hydroxylated wurtzite ZnO(0001) surface with 5.6 OH per nm² in bridge sites, surface Zn atom (bonded to 4 O; 1.3 Å below the adsorbate-free surface's top heavy atom; one of 2 alike) beside the adsorbed product of the step O-H* + ZnMe2 → O-ZnMe* + CH4, coverage 0.92 per nm² by r2SCAN ΔSCF on r2SCAN+rVV10 geometries (remark: its lab check passed, but had no case like this; the slab has an unscreened polarization field; the slab's own field lowers the top's lines by roughly 0.2 eV against the substrate's; the product may have lower forms) => core-level Zn 2p3/2 binding-energy shift (relative to the substrate's own line) 0.36 eV, initial-state part of the Zn 2p3/2 shift (relative to the substrate's own line) 0.26 eV
surface reaction SiCl* + H* → HCl* + Si* on the Co(0001) surface by harmonic transition-state theory on r2SCAN+rVV10//rev-vdW-DF2 (remark: the same calculation in rev-vdW-DF2 missed its lab check on barriers; the path's real top is probably higher; only an estimate, as no saddle converged) => log10 of the forward rate constant in s⁻¹ (200 °C, per site at unit coverages) -7.2, log10 of the forward rate constant in s⁻¹ (300 °C, per site at unit coverages) -3.5, log10 of the forward rate constant in s⁻¹ (400 °C, per site at unit coverages) -0.9, log10 of the backward rate constant in s⁻¹ (300 °C, per site at unit coverages) 11.6
a-InGaZnO (In:Ga:Zn = 1:2:1), Zn atom (bonded to 4 O; 2.76 Å from the defect) at an O vacancy holding one H (charge +1; as H on metal; the missing O was bonded to 1 In and 2 Ga; nearest metals Ga at 1.8 Å, In at 2.3 Å, Zn at 2.8 Å, Zn at 2.8 Å and Zn at 3.1 Å) by LAK on r2SCAN geometries (remark: such values missed their lab check; a learned potential made the glass) => quadrupole coupling C_Q of ⁶⁷Zn -16.3 MHz
CuAu-I ordered InGaAs2 (space group P-4m2), Be on Ga's site next to a vacancy of As, an ordered alloy, in its lowest form at each charge by r²SCAN (remark: not checked against measurements) => lowest principal value of the elastic dipole (positive if it expands the crystal) (charge +2, Fermi level at the valence band top) 1.3 eV, middle principal value of the elastic dipole (positive if it expands the crystal) (charge +2, Fermi level at the valence band top) 2.7 eV, highest principal value of the elastic dipole (positive if it expands the crystal) (charge +2, Fermi level at the valence band top) 10.8 eV
first transition state in the aqueous cleavage of the Si-O bond of SiH(CH3)2-OSiH3 (a cluster model of a silylated oxide or low-k film) by acid hydrolysis with H3O⁺, 3 further explicit waters, etchant at 1 mol/L, associative path; at this point: Si-O forms and 2 H transfers by B3LYP-D4/C-PCM => Si-O distance (bond to the leaving group) 1.860 Å, magnitude of the imaginary frequency 300 cm-1, Si-O distance (forming bond) 2.219 Å, angle between the forming bond and the bond to the leaving group 167 degrees
HfZrO4 (space group Pc), W on Hf's site next to a vacancy of Zr, polar orthorhombic phase, Hf and Zr in alternate (001) planes, charge -3, spin 1/2, about C1 symmetry, nucleus: O with 1 W at 2.09 Å, 2 Zr at 2.14 to 2.38 Å and 1 Hf at 2.23 Å, 2.09 Å from the atom with the most spin by HSE => principal ¹⁷O hyperfine value (smallest in size) 4.38 MHz, principal ¹⁷O hyperfine value (middle in size) 6.00 MHz, principal ¹⁷O hyperfine value (largest in size) -10.1 MHz, core-polarization part of the isotropic ¹⁷O hyperfine coupling 2.52 MHz
Ge(110) with a single hydrogen atom chemisorbed on each first-layer germanium atom, etch step (*Ge)(*GeH)2Ge(CH3) + HF(g) → (*Ge)(*GeH)GeF(CH3) + *GeH2 (HF breaking the Ge-Ge chain bond), 1.36 nm² cell by rev-vdW-DF2//r2SCAN+rVV10 (remark: not checked against measurements) => adsorption energy before reaction (negative if bound) -0.19 eV, reaction energy (from the separated reactants to the product) 0.78 eV
reaction RuCp2* → Ru(cyclo[CCHCHCHCH])(Cp)* + H* on Ru(10-15) precovered with 11.8 H per nm², 1.69 nm² cell by harmonic transition-state theory on RPBE//rev-vdW-DF2 (remark: an adsorbate's ring lies on the surface, and has nearly left its metal; may be too fast, as any rise to the separated fragments isn't counted; the reactant is unbound in this method, so this means little) => log10 of the forward rate constant in s⁻¹ (200 °C) 8.6, log10 of the forward rate constant in s⁻¹ (300 °C) 9.4, log10 of the forward rate constant in s⁻¹ (400 °C) 10.0
amorphous In-Ga oxide (In:Ga = 1:5), O atom (bonded to 1 In and 2 Ga at 1.86 to 2.07 Å), defect-free, quenched sample 8 by LAK on r2SCAN geometries (remark: such values missed their lab check; a learned potential made the glass) => quadrupole coupling C_Q of ¹⁷O 4.74 MHz
SiCl4 adsorbed on Si-terminated CoSi2(111) precovered with 2.7 Me-amd per nm², 1.49 nm² cell, Me-amd: N,N'-dimethylacetamidinate by rev-vdW-DF2 (remark: this method missed its lab check on clean surfaces; the layer has a lower arrangement that the search missed; the clean surface's cell may differ in width) => change in adsorption energy from the clean surface (positive if weaker) -0.37 eV
reactant complex of the gas-phase ligand exchange Ti(N(CH3)2)4 + SiH2Cl2 → TiH(N(CH3)2)3 + SiHCl2N(CH3)2, singlet by ωB97X-D3(BJ) => Ti-N distance (bond that the reaction breaks) 2.23 Å, Ti-N Mayer bond order (bond that the reaction breaks) 0.38, Si-H distance (bond that the reaction breaks) 1.47 Å, Si-H Mayer bond order (bond that the reaction breaks) 0.95, Ti-H distance (bond that the reaction forms) 3.84 Å, Ti-H Mayer bond order (bond that the reaction forms) 0.00
Ti_Cu at the θ-CuAl$_{2}$(001) (Al-terminated)/bilayer-graphene coincidence interface, one solute atom per 1.08 nm², matched at 3:20 surface cells, rotated by 15°, graphene strained by 3.5% and -0.4% by r2SCAN+rVV10 (remark: not checked against measurements; an idealized interface, with no sites tried inside the graphene; may depend strongly on the coverage) => free-surface segregation energy from a substitutional site in bulk CuAl2 (negative if bound) (solute on the CuAl2 fracture surface) -0.45 eV